InGaAs2 (001)–TiCu2Al interface by r2SCAN with HSE06 band edges (remark: this method failed its lab check) => electron barrier -0.15 eV, hole barrier 0.67 eV
CoSi2 on Si(001), with segregated F by r2SCAN with HSE06 band edges (remark: this method failed its lab check) => electron barrier 0.70 eV, hole barrier 0.41 eV
aluminum arsenide (001)–Y3Ge5 interface by r2SCAN with HSE06 band edges (remark: this method failed a lab check: a barrier's change between two contacts on one III–V crystal; this method failed a lab check: a barrier's change between two nitrides or other such compounds on Si or Ge) => electron barrier 0.64 eV, hole barrier 1.36 eV
I4/mmm TiAl3(112) on R3c LiTaO3(11-20) by r2SCAN+rVV10 with HSE06 band edges (remark: this method failed a lab check: a barrier's change between two metals on one substrate) => electron barrier 0.79 eV, hole barrier 4.46 eV
Pm-3n Cr3Si(100) on I4/mmm Sr4As2O(001) by r2SCAN+rVV10 with HSE06 band edges (remark: this method failed a lab check: a barrier's change between two metals on one substrate) => electron barrier 0.54 eV, hole barrier 1.20 eV
molybdenum (111)/single-layer h-BN contact by r2SCAN+rVV10 with HSE06 band edges => electron barrier 1.918 eV, hole barrier 3.703 eV
silicon (111)–La5Si3 interface, with Ti segregation by r2SCAN with HSE06 band edges (remark: this method failed its lab check) => electron barrier 0.30 eV, hole barrier 0.82 eV
aluminum nitride (10-10)–La2Ni3 interface by r2SCAN with HSE06 band edges (remark: this method failed its lab check) => electron barrier 2.75 eV, hole barrier 2.85 eV
aluminum phosphide (001)–CoGa3 interface by r2SCAN with HSE06 band edges (remark: this method failed its lab check) => electron barrier 0.69 eV, hole barrier 1.57 eV
P2_1/m Ta2Se3 (10-1)/Ia-3 lutetium oxide (100) Schottky contact by r2SCAN+rVV10 with HSE06 band edges (remark: this method failed a lab check: a barrier's change between two metals on one substrate) => electron barrier 1.84 eV, hole barrier 3.88 eV
cadmium sulfide (0001)–molybdenum monoboride interface by r2SCAN with HSE06 band edges (remark: this method failed its lab check) => electron barrier 0.11 eV, hole barrier 2.06 eV
silicon (100)–lutetium monosilicide interface, with Pt segregation by r2SCAN with HSE06 band edges (remark: this method failed its lab check) => electron barrier 0.37 eV, hole barrier 0.75 eV
Pt3Pb on InP(001) by r2SCAN with HSE06 band edges (remark: this method failed its lab check) => electron barrier 0.43 eV, hole barrier 0.91 eV
Fm-3m zirconium dodecaboride (110)/P2_1/c barium orthotitanate (10-1) Schottky contact by r2SCAN+rVV10 with HSE06 band edges (remark: this method failed a lab check: a barrier's change between two metals on one substrate) => electron barrier 1.18 eV, hole barrier 4.58 eV
silicon (100)–Sc5Si3 interface, with W segregation by r2SCAN with HSE06 band edges (remark: this method failed its lab check) => electron barrier 0.24 eV, hole barrier 0.88 eV
I4_1/amd tin (101)/P-3m1 AgScSe2 (10-10) Schottky contact by r2SCAN+rVV10 with HSE06 band edges (remark: this method failed a lab check: a barrier's change between two metals on one substrate) => electron barrier 0.70 eV, hole barrier 0.65 eV
V5Si3 on Si(110), with segregated P by r2SCAN with HSE06 band edges (remark: this method failed its lab check) => electron barrier 0.52 eV, hole barrier 0.60 eV
monolayer MoS2 on HfSiS by r2SCAN+rVV10 with HSE06 band edges (remark: this method failed a lab check: a barrier's change between two contacts, against spectra) => electron barrier 0.677 eV, hole barrier 1.401 eV
scandium trialuminide (111) on tetragonal zirconia-type hafnium oxide (001) by r2SCAN+rVV10 with HSE06 band edges => electron barrier 1.45 eV
beryllium (0001) on yttrium fluoride (111) by r2SCAN+rVV10 with HSE06 band edges => electron barrier 3.85 eV
silicon (100)–vanadium dihydride interface by r2SCAN with HSE06 band edges (remark: this method failed its lab check) => electron barrier 0.43 eV, hole barrier 0.69 eV
diamond (110)–Nb3Ga2 interface by r2SCAN with HSE06 band edges (remark: this method failed its lab check) => electron barrier 4.09 eV, hole barrier 1.21 eV
InGaP2 (110)–titanium monoboride interface by r2SCAN with HSE06 band edges (remark: this method failed its lab check) => electron barrier 0.86 eV, hole barrier 0.87 eV
Zr3Au on 3C-SiC(110) by r2SCAN with HSE06 band edges (remark: this method failed its lab check) => electron barrier 0.30 eV, hole barrier 1.92 eV